Simulation summary

| formula | space group | case | functional | EA [eV] |
|---|---|---|---|---|
| BaNCSCl(010) surface | P21/m, no. 11 | 6.9 Å film | DFT (PBEsol) | 1.65 |